Calculated properties

Within DFT-r2SCAN, Bi substituting for Sn in rock-salt SnSb (Fm-3m) (1 in 16) is found to have a lattice parameter a of 6.155 Å, a ⟨d⟩ from the doped site to its 6 NNs of 3.128 Å and a relative change in mean atomic volume of 0.834 %.